1. tetragonal ordered Ge₀.₅Si₀.₅S₂ in I-4: r2SCAN+rVV10 net spin moment 0.00 μB/atom
2. tetragonal ordered Mg₀.₂Cd₀.₈Cu in P4/mmm: r²SCAN net spin moment 0.00 μB/atom
3. tetragonal AgO₂ in P4₂/mnm: r²SCAN net spin moment 0.00 μB/atom
4. triclinic BeCd₂ZnAs₈ in P-1: r2SCAN+rVV10 net spin moment 0.00 μB/atom